{"compound": "a-InGaZnO4 (low density, 5.53 g/cc)", "system": "O atom (bonded to 1 In and 2 Ga; 2.84 Å from the defect) at interstitial H (charge +1; as a hydroxyl; nearest metals In at 2.7 Å, In at 2.8 Å, In at 3.0 Å, Ga at 3.2 Å and Ga at 3.3 Å)", "method": "LAK on r²SCAN geometries", "remark": "such values missed their lab check; a learned potential made the glass; includes a lasting rearrangement of the glass", "oxygen-17 quadrupolar coupling C_Q [MHz]": 4.85}
{"compound": "β-gallium(III) oxide", "system": "complex of a Fe-on-Ga substitution and a Sn-on-Ga substitution, charge +1, spin 5/2, on the Ga site with 6 O at a mean 2.00 Å and the Ga site with 6 O at a mean 2.00 Å, about C1 symmetry, nucleus: Ga with 4 O at 1.83 to 1.86 Å, 3.26 Å from the atom with the most spin", "method": "r²SCAN on HSE06 geometries", "⁶⁹Ga quadrupolar coupling constant C_Q [MHz]": 13.9, "integrated spin magnetization in the atom's Voronoi volume [electrons]": 0.007}
{"compound": "non-crystalline Ga-Zn oxide of metal composition Ga:Zn = 1:5", "system": "Ga atom (neighbours O at 1.81, 1.82 and 1.83 Å; H at 1.65 Å; nearest metal Zn at 2.89 Å; 1.65 Å from the defect) at an O vacancy holding two H (charge 0; as two H on metals; the missing O was bonded to 1 Ga and 3 Zn; nearest metals Ga at 1.8 Å, Zn at 2.0 Å, Zn at 2.7 Å, Zn at 2.8 Å and Zn at 3.1 Å)", "method": "r2SCAN meta-GGA", "remark": "such values missed their lab check; a learned potential made the glass", "⁷¹Ga C_Q [MHz]": -8.2, "EFG tensor asymmetry": 0.79}
{"compound": "HfZrO4", "space_group": "Pc", "system": "Y on Zr's site next to Y on Zr's site, polar orthorhombic phase, Hf and Zr in alternate (001) planes, charge -1, spin 1/2, about C1 symmetry, nucleus: O with 2 Hf at 2.09 to 2.12 Å and 1 Zr at 2.22 Å, 2.71 Å from the atom with the most spin", "method": "PBEsol on HSE06 geometries", "remark": "this charge is never the stable one", "a_iso(¹⁷O) [MHz]": -6.21, "axial component of the ¹⁷O hyperfine tensor, (A∥ − A_iso)/2 [MHz]": -13.3, "¹⁷O quadrupolar coupling constant C_Q [MHz]": 0.85, "integrated spin magnetization in the atom's Voronoi volume [electrons]": 0.085}
{"compound": "cubic table salt (NaCl)", "space_group": "Fm-3m", "system": "cleavage on the (110) plane, cut between atomic planes 1.98 Å apart, with Na and Cl outermost on both sides", "method": "r2SCAN meta-GGA", "traction at a rigid opening displacement of 2.6 Å [GPa]": 0.92}
{"compound": "(2×1)-reconstructed silicon (100) surface with one fluorine atom bonded to each dimer atom", "system": "one impact of a neutral 75 eV Ar atom, incident along the normal, aimed at a point 0.1 Å from the middle of the widest gap between the top atoms, on a line that passes 1.89 Å from Si 1.2 Å below the top and 0.15 Å from Si 2.5 Å below the top, slab at 0 K, depths below the host's highest atom, negative above it", "method": "r²SCAN molecular dynamics", "remark": "one trajectory, not a mean", "kinetic energy (KE) of the substrate atoms at a simulation time of 21.3 fs [eV]": 0.21, "kinetic energy (KE) of the substrate atoms at a simulation time of 25.1 fs [eV]": 3.04, "kinetic energy (KE) of the substrate atoms at a simulation time of 26.9 fs [eV]": 14.94, "kinetic energy (KE) of the substrate atoms at a simulation time of 87.1 fs [eV]": 50.52, "kinetic energy (KE) of the substrate atoms at a simulation time of 211.9 fs [eV]": 7.95, "kinetic energy (KE) of the substrate atoms at a simulation time of 336.9 fs [eV]": 5.11}
{"compound": "MgO", "space_group": "Fm-3m", "system": "interstitial Fe, charge +3, 5 unpaired electrons, no free-carrier scattering, 1e20 defects/cm³", "method": "PBEsol (partly with r²SCAN force constants) + T-matrix and Boltzmann transport", "remark": "the same calculation in r2SCAN missed its lab check on dopants that give free carriers; the defect's scattering is probably a little low; leaves out scattering by the defect's spin or reorientation", "relative decrease in lattice thermal conductivity κ_L at 300 K [%]": 46, "300 K thermal resistivity rise due to defects [m K/kW]": 16}
{"compound": "wurtzite aluminum nitride", "system": "complex of a Li-on-Al substitution and a N vacancy, charge -1, atom: Li with 3 N at 1.97 to 1.99 Å, part of the defect", "method": "r²SCAN ΔSCF", "remark": "such values missed their lab check, which had only other elements", "ΔE_B(Li 1s) relative to Li_Al (q = -2) [eV]": 0.98, "Li 1s initial-state CLS vs. Li_Al (q = -2) [eV]": 1.06, "final-state screening term in ΔE_B(Li 1s) relative to Li_Al(q = -2) [eV]": -0.08}
{"compound": "single WSe2 sheet", "system": "one impact of a neutral 25 eV H atom, incident along the normal, aimed at a point 0.1 Å from the highest W atom, on a line that passes 1.84 Å from Se at the top and 1.87 Å from Se at the top, slab at 0 K, depths below the host's highest atom, negative above it", "method": "r²SCAN molecular dynamics", "remark": "one trajectory, not a mean", "kinetic energy (KE) of the substrate atoms at a simulation time of 0.1 fs [eV]": 0.00, "kinetic energy (KE) of the substrate atoms at a simulation time of 1 fs [eV]": 0.00, "kinetic energy (KE) of the substrate atoms at a simulation time of 1.9 fs [eV]": 0.00, "kinetic energy (KE) of the substrate atoms at a simulation time of 2.9 fs [eV]": 0.00, "kinetic energy (KE) of the substrate atoms at a simulation time of 3.8 fs [eV]": 0.00, "kinetic energy (KE) of the substrate atoms at a simulation time of 4.7 fs [eV]": 0.00}
{"compound": "adsorbate-free GaAs(110)", "system": "band of the symmetric Si-C stretch of CH3 bonded to Si (one mode per cell) at the reacting site after the step SiMe3(NMe2) → SiMe3* + NMe2*, 1.4 nm² cell", "method": "rev-vdW-DF2", "remark": "the product may have lower forms", "mean bond length ⟨r⟩ of the stretching bonds [Å]": 1.878}
{"compound": "gas-phase protolysis Ru(CH3)Cp(CO)2 + HCOOH → Ru(HCOO)Cp(CO)2 + CH4", "method": "transition-state theory with Eckart tunneling on ωB97M-V//ωB97X-D3(BJ)", "remark": "this method missed its lab check on rates; one step's saddle wasn't found in DFT", "log₁₀ reaction probability per collision (100 °C, high-pressure limit)": -19.8, "log₁₀ reaction probability per collision (200 °C, high-pressure limit)": -16.8, "log₁₀ reaction probability per collision (300 °C, high-pressure limit)": -14.7, "log₁₀ reaction probability per collision (400 °C, high-pressure limit)": -13.3}
{"compound": "surface reaction CH3C(CH2)CH3_ads → CH3C(CH2)CH2_ads + H_ads on RuAl(110), Al/Ru termination", "method": "optB88-vdW//rev-vdW-DF2", "remark": "the same calculation in rev-vdW-DF2 missed its lab check", "activation barrier relative to the adsorbed reactant [eV]": 0.39, "apparent activation barrier, referenced to the gas-phase reactant [eV]": -0.81}
{"compound": "hydroxylated monoclinic HfO2(-111), with 2.3 terminal OH and 2.3 bridging OH per nm²", "system": "C atom (bonded to O and Ru; one of 2 alike) of intact adsorbed RuCpEt(CO)2, coverage 0.76 per nm²", "method": "PBEsol ΔSCF on r²SCAN+rVV10 geometries", "remark": "not checked against measurements", "core-level C 1s binding-energy shift (relative to C bonded to O and Ru in gaseous RuCpEt(CO)2) [eV]": -0.09}
{"compound": "near-interface oxygen vacancy in a-Al2O3/a-InGa3Zn2O8", "system": "2.3 Å into the amorphous InGa3Zn2O8 from interface 2, total charge 0, reaction: the O vacancy + H2 → 2 H on its cations", "method": "HSE06 hybrid DFT", "remark": "one path at one site in one model; only one step of a longer route, starting from an intermediate; not checked against measurements", "activation barrier in the forward direction [eV]": 0.53, "reverse activation energy [eV]": 1.45, "energy of reaction (final minus initial state) [eV]": -0.92}
{"compound": "polar orthorhombic (Pca21) HfO2 with Sc on 6.25% of the cation sites and compensating vacancies on 1.56% of the O sites", "system": "(001) film at 0% biaxial strain, one quasi-random Hf30Sc2O63 cell, uniform polarization reversal with oxygen crossing the cation planes, through Pbcm", "method": "DFT (PBEsol)", "remark": "the same calculation in r2SCAN+rVV10 missed its lab check; real films switch at far lower fields", "E_c (intrinsic, max. path slope, forward) [MV/cm]": 18.6, "intrinsic E_c from the steepest slope of the path (backward) [MV/cm]": 18.6}
{"compound": "bare TiN (100) substrate", "system": "surface Ti atom (bonded to 5 N, and to Cl of the adsorbate; level with the adsorbate-free surface's top heavy atom; one of 3 alike) beside reacted GaCl3 (split into ClGa (on Ti) and 2 × Cl (on Ti)), coverage 0.86 per nm²", "method": "RPBE ΔSCF on r²SCAN+rVV10 geometries", "remark": "its lab check passed, but had no case like this; its calibration, in a metal, may not carry over; other products may be lower", "Ti 2p3/2 binding energy (referenced to the Fermi level, calibrated to one measured line) [eV]": 455.09}
{"compound": "non-crystalline In-Zn oxide of metal composition In:Zn = 2:1", "system": "In atom (bonded to 5 O at 2.10 to 2.23 Å), defect-free, quenched sample 8", "method": "LAK on r²SCAN geometries", "remark": "such values missed their lab check, which had only other elements; a learned potential made the glass", "¹¹⁵In NQCC (C_Q) [MHz]": 276}
{"compound": "amorphous In-Ga-Zn oxide (In:Ga:Zn = 10:1:1)", "system": "Ga atom (neighbours O at 1.80, 1.83 and 1.86 Å; H at 1.59 Å; nearest metal Ga at 3.03 Å; 1.59 Å from the defect) at an O vacancy holding two H (charge 0; as two H on metals; the missing O was bonded to 2 Ga and 1 Zn; nearest metals Ga at 1.6 Å, Ga at 2.1 Å, Zn at 2.1 Å, Ga at 3.2 Å and In at 3.5 Å)", "method": "LAK ΔSCF on r²SCAN geometries", "remark": "not checked against measurements; a learned potential made the glass; includes a lasting rearrangement of the glass", "Ga 2p core-level shift (CLS) from the mean Ga binding energy in the pristine film [eV]": -0.21}
{"compound": "N2 on the bare (110) surface of rutile TiO2", "system": "coverage 0.87 per nm², intact", "method": "HSE06-D3//r²SCAN+rVV10", "remark": "depends on the slab's thickness", "E_ad (negative values indicate attraction to the surface) [eV]": -0.38}
{"compound": "otherwise hydrogen-terminated Ge(001) 2x1 surface", "system": "reaction CH3* + H* → CH4(g) (recombinative desorption) at facing atoms of two dimer rows (Ge-CH3 and Sn-H), 2.56 nm² cell", "method": "transition-state theory on r²SCAN+rVV10", "remark": "this method missed its lab check on barriers", "log k (base 10, s⁻¹), 300 °C": -4.4, "log k (base 10, s⁻¹), 400 °C": -1.8, "log k (base 10, s⁻¹), 500 °C": 0.2}
{"compound": "SiH3CH2CHCH2(ads) → SiH2CH2CHCH2(ads) + H(ads) on NiSi(010) (Ni/Si termination, b < a < c)", "method": "harmonic transition-state theory on optB88-vdW//rev-vdW-DF2", "remark": "the same calculation in rev-vdW-DF2 missed its lab check on barriers", "lg(k_fwd/s⁻¹) at 200 °C": 12.2, "lg(k_fwd/s⁻¹) at 300 °C": 12.4, "lg(k_fwd/s⁻¹) at 400 °C": 12.5, "log10 of the reverse rate constant in s⁻¹ at 300 °C, per site at unit coverages": 9.4, "base-10 logarithm of the reactive sticking coefficient at 300 °C": 0.0}
{"compound": "amorphous In-Ga-Zn-O (In:Ga:Zn = 3:2:1)", "system": "In atom (bonded to 5 O at 2.06 to 2.21 Å), defect-free, quenched sample 6", "method": "LAK on r²SCAN geometries", "remark": "such values missed their lab check, which had only other elements; a learned potential made the glass", "¹¹⁵In NQCC (C_Q) [MHz]": -222}
{"compound": "Sn(CH3)4 + PH3 → Sn(CH3)3(PH2) + CH4 (gas-phase protonolysis)", "method": "transition-state theory with Eckart tunneling on r²SCAN-D4//ωB97X-D3(BJ)", "remark": "the same calculation in ωB97M-V missed its lab check on rates", "log₁₀ of the second-order rate constant (cm³ molecule⁻¹ s⁻¹) in the infinite-pressure limit at 100 °C": -41.1, "log₁₀ of the second-order rate constant (cm³ molecule⁻¹ s⁻¹) in the infinite-pressure limit at 200 °C": -35.2, "log₁₀ of the second-order rate constant (cm³ molecule⁻¹ s⁻¹) in the infinite-pressure limit at 300 °C": -31.3, "log₁₀ of the second-order rate constant (cm³ molecule⁻¹ s⁻¹) in the infinite-pressure limit at 400 °C": -28.4}
{"compound": "gas-phase dissociative ionization e⁻ + Te(NH2)(NHtBu) → Te(NHtBu) + NH2⁺ + 2 e⁻", "method": "B2GP-PLYP-D3(BJ)//ωB97X-D3(BJ)", "remark": "not checked against measurements", "E_th (thermochemical, 0 K) [eV]": 13.26}
{"compound": "α-quartz SiO2(0001) with 9.7 geminal silanols per nm²", "system": "etch step (*O)2SiF2 + HF(g) + MeOH(g) → (*O)SiF3 + *OH + CH3OH(g) (HF breaking the Si-O back bond, with MeOH as the proton's relay), 1.44 nm² cell", "method": "r²SCAN+rVV10", "E_HOMO − E_vac of the slab before reaction [eV]": -8.17, "vacuum-aligned LUMO level of the starting slab [eV]": -1.95, "slab HOMO energy vs. vacuum after reaction, with any gas-phase product removed [eV]": -8.19, "lowest unoccupied orbital energy ε_LUMO of the slab relative to E_vac (post-step, any volatile product removed) [eV]": -1.94}
{"compound": "bare Rh(111) substrate", "system": "ordered monolayer of the phosphonic acid C12H27O3P (R-PO(OH)2 → RPO3* + H2, R = dodecyl), 4.6 molecules per nm², 2 per cell", "method": "rev-vdW-DF2", "remark": "this kind of calculation missed its lab check; such tilts were far too large", "average cant angle of the tails, measured from the surface normal [°]": 38.5}
{"compound": "gaseous BCl2(NHMe)", "system": "name: dichloro(methylamino)borane", "method": "binary-encounter-Bethe (BEB) theory on G0W0 levels//ωB97X-D3(BJ)", "remark": "not checked against measurements", "rate coefficient for ionization by electron impact (Maxwell–Boltzmann distribution, k_BT_e = 2 eV) [m³/s]": 2.4e-16, "rate coefficient for ionization by electron impact (Maxwell–Boltzmann distribution, k_BT_e = 3 eV) [m³/s]": 2.3e-15, "rate coefficient for ionization by electron impact (Maxwell–Boltzmann distribution, k_BT_e = 5 eV) [m³/s]": 1.7e-14, "rate coefficient for ionization by electron impact (Maxwell–Boltzmann distribution, k_BT_e = 10 eV) [m³/s]": 9.3e-14}
{"compound": "the reaction Ru(C6H6)(chd)* → Ru(chd)* + C6H6* on Ru(10-15) precovered with 5.9 O per nm²", "system": "1.69 nm² cell, chd: 1,3-cyclohexadiene", "method": "r²SCAN+rVV10//rev-vdW-DF2", "remark": "the same calculation in rev-vdW-DF2 missed its lab check on clean surfaces' barriers; the layer rearranges into a higher form than its reference, and a lower one may exist; an adsorbate's ring lies on the surface, and has nearly left its metal; the search may have missed a lower arrangement of the layer", "activation barrier relative to the adsorbed reactant [eV]": 0.35}
{"compound": "4H-SiC", "space_group": "P63mc", "system": "Ru on Si's site, on the hexagonal site of Si, net spin 0 μB at charge 0 and 1 μB at charge -1", "method": "r2SCAN meta-GGA", "remark": "such barriers missed their lab check, and real ones can be far lower", "Marcus electron-capture barrier, q = 0 [eV]": 0.00}
{"compound": "Ti(CH2)Cl3 + OH abstraction channel of the gas-phase O + Ti(CH3)Cl3 reaction", "method": "transition-state theory with Eckart tunneling on PBE0-D3(BJ)//ωB97X-D3(BJ)", "remark": "not checked against measurements; a lower saddle may exist", "log₁₀ of the second-order rate constant (cm³ molecule⁻¹ s⁻¹) in the infinite-pressure limit at 100 °C": -12.4, "log₁₀ of the second-order rate constant (cm³ molecule⁻¹ s⁻¹) in the infinite-pressure limit at 200 °C": -12.3, "log₁₀ of the second-order rate constant (cm³ molecule⁻¹ s⁻¹) in the infinite-pressure limit at 300 °C": -12.1, "log₁₀ of the second-order rate constant (cm³ molecule⁻¹ s⁻¹) in the infinite-pressure limit at 400 °C": -12.0}
{"compound": "gaseous PH2(NH2)", "system": "name: aminophosphine", "method": "binary-encounter-Bethe (BEB) theory on G0W0 levels//ωB97X-D3(BJ)", "remark": "not checked against measurements", "rate coefficient for ionization by electron impact (Maxwell–Boltzmann distribution, k_BT_e = 2 eV) [m³/s]": 2.6e-16, "rate coefficient for ionization by electron impact (Maxwell–Boltzmann distribution, k_BT_e = 3 eV) [m³/s]": 2e-15, "rate coefficient for ionization by electron impact (Maxwell–Boltzmann distribution, k_BT_e = 5 eV) [m³/s]": 1.2e-14, "rate coefficient for ionization by electron impact (Maxwell–Boltzmann distribution, k_BT_e = 10 eV) [m³/s]": 5.7e-14}
{"compound": "a single Ir adatom on bare monoclinic WO3(001)", "system": "unreacted with the surface", "method": "r²SCAN+rVV10", "remark": "this method missed its lab check; an atom lies within the surface", "single-atom adsorption strength relative to the gas-phase atom (higher = more strongly bound) [eV]": 3.82}